Calculated properties

trigonal ZnHfN₂ [P3m1] was studied in r²SCANh, of the electrons alone, at long wavelengths, where its birefringence magnitude equals 0.233 and its refraction index equals 2.642.

Within r²SCAN, of the electrons alone, at long wavelengths, rhombohedral Na₈Si₇O₁₈ [R3̄m] is found to have a birefringence magnitude of 0.005 and a refraction index of 1.591.

orthorhombic Mg₂VO₃ [Immm] was studied in HSE06, on the structure from r²SCAN+U, of the electrons alone, at long wavelengths, where its birefringence magnitude equals 0.100 and its refraction index equals 1.919.

trigonal TmCuSe₂ [P3m1] was studied in r²SCANh, of the electrons alone, at long wavelengths, where its birefringence magnitude equals 0.080 and its refraction index equals 2.764.

CaLaCrTiO6 [Pc] was studied in HSE06, on the structure from r²SCAN+U, of the electrons alone, at long wavelengths, where its birefringence magnitude equals 0.009 and its refraction index equals 2.225.

Measurements on CuGaS2 (I-42d) find a size of the birefringence of 0.0057 (ne < no) and a refractive index of 2.67 (chalcopyrite). Within r²SCAN, of the electrons alone, at long wavelengths, chalcopyrite CuGaS2 [I-42d] is found to have a birefringence magnitude of 0.010 and a refraction index of 2.724.

orthorhombic K₂NaGaAs₂ [Ibam] was studied in r²SCANh, of the electrons alone, at long wavelengths, where its birefringence magnitude equals 0.411 and its refraction index equals 2.486.

orthorhombic RaSrDy₄O₈ [Pmc2₁] was studied in PBE0, of the electrons alone, at long wavelengths, where its birefringence magnitude equals 0.039 and its refraction index equals 1.947.

trigonal LaCoTeO₆ [P3̄1c] was studied in r²SCAN+U, of the electrons alone, at long wavelengths, where its birefringence magnitude equals 0.153 and its refraction index equals 2.070.

Measurements on VO(SO4) (phase not stated) find a refractive index of 1.845 (at 589 nm, greatest principal value). β-vanadyl sulfate [Pnma] was studied in HSE06, on the structure from r²SCAN+U, of the electrons alone, at long wavelengths, where its birefringence magnitude equals 0.177 and its refraction index equals 1.801.

rhombohedral Zn₂ScSbO₆ [R3] was studied in r²SCANh, of the electrons alone, at long wavelengths, where its birefringence magnitude equals 0.086 and its refraction index equals 2.003.

In the lab, ZnGeP2 (I-42d) shows a size of the birefringence of 0.04 (chalcopyrite, approximate) and a refractive index of 3.09 (chalcopyrite). Within r²SCANh, of the electrons alone, at long wavelengths, chalcopyrite-type zinc germanium phosphide is found to have a birefringence magnitude of 0.032 and a refraction index of 3.125.

triclinic LaNbO₃(TeO₃) [P1̄] was studied in HSE06, of the electrons alone, at long wavelengths, where its birefringence magnitude equals 0.131 and its refraction index equals 2.036.

Within r²SCANh, of the electrons alone, at long wavelengths, monoclinic LaGeS₃ [P2₁/c] is found to have a birefringence magnitude of 0.042 and a refraction index of 2.450.

Sr2DyTaO6 [P21/c] was studied in r²SCANh, of the electrons alone, at long wavelengths, where its birefringence magnitude equals 0.009 and its refraction index equals 1.972.

Within r²SCAN, of the electrons alone, at long wavelengths, Ba3SrLu2Bi2O12 [P-4m2] is found to have a birefringence magnitude of 0.000 and a refraction index of 2.118.

chalcopyrite cadmium silicon arsenide [I4̄2d] was studied in r²SCAN, of the electrons alone, at long wavelengths, where its birefringence magnitude equals 0.011 and its refraction index equals 3.375.

Within HSEsol, of the electrons alone, at long wavelengths, tetragonal Mg₃ZnTe₄ [I4̄2m] is found to have a birefringence magnitude of 0.001 and a refraction index of 2.355.

Within r²SCAN, of the electrons alone, at long wavelengths, MgZn3O4 [Cm] is found to have a birefringence magnitude of 0.017 and a refraction index of 1.954.

monoclinic Mg₃FeO₄ [C2/m] was studied in HSE06, on the structure from r²SCAN+U, of the electrons alone, at long wavelengths, where its birefringence magnitude equals 0.036 and its refraction index equals 1.835.

tetragonal Ba₃Hf₂O₇ [I4/mmm] was studied in B3LYP, of the electrons alone, at long wavelengths, where its birefringence magnitude equals 0.010 and its refraction index equals 1.974.

Within r²SCAN, of the electrons alone, at long wavelengths, tetragonal MgCdTe₂ [P4̄m2] is found to have a birefringence magnitude of 0.013 and a refraction index of 2.459.

Within HSEsol, of the electrons alone, at long wavelengths, Cs2P3 [Fmmm] is found to have a birefringence magnitude of 0.218 and a refraction index of 2.120.

monoclinic GeSeS [P2₁/c] was studied in r²SCANh, of the electrons alone, at long wavelengths, where its birefringence magnitude equals 0.239 and its refraction index equals 2.213.

Within r²SCAN, of the electrons alone, at long wavelengths, cubic Ag₃TaSe₄ [P4̄3m] is found to have a birefringence magnitude of 0.000 and a refraction index of 2.275.

Within HSE06, on the structure from r²SCAN+U, of the electrons alone, at long wavelengths, Mg2MnTiO5 [Ima2] is found to have a birefringence magnitude of 0.087 and a refraction index of 1.948.

Within r²SCANh, of the electrons alone, at long wavelengths, Ba3ZnTa2O9 [P-3m1] is found to have a birefringence magnitude of 0.016 and a refraction index of 2.067.

Within r²SCAN, of the electrons alone, at long wavelengths, orthorhombic SrAu₂SiSe₄ [C222₁] is found to have a birefringence magnitude of 0.446 and a refraction index of 2.749.

monoclinic Mg₂ZrO₄ [C2/m] was studied in r²SCANh, of the electrons alone, at long wavelengths, where its birefringence magnitude equals 0.187 and its refraction index equals 1.782.

orthorhombic V₂Te₂O₉ [Fdd2] was studied in HSE06, of the electrons alone, at long wavelengths, where its birefringence magnitude equals 0.034 and its refraction index equals 2.076.

Within HSEsol, of the electrons alone, at long wavelengths, rhombohedral MgCdO₂ [R3̄m] is found to have a birefringence magnitude of 0.024 and a refraction index of 1.990.

tetragonal Ag₂MnGeSe₄ [I4̄] was studied in PBEsol+U, on the structure from r²SCAN, of the electrons alone, at long wavelengths, where its birefringence magnitude equals 0.002 and its refraction index equals 3.113.